Simulation summary

DD-PBE0 on HSE06 geometries gives a defect pair of Na incorporated on the Mg sublattice and N incorporated on the O sublattice (Na_Mg–N_O) in MgO (charge -1, spin 1/2, about C4v symmetry, nucleus: Na with 5 O at 2.19 to 2.22 Å and 1 N at 2.21 Å, part of the defect, 2.21 Å from the atom with the most spin) a quadrupole coupling eQVzz/h of ²³Na of 1.77 MHz and a net spin on the atom (in its Voronoi cell) of 0.035 electrons.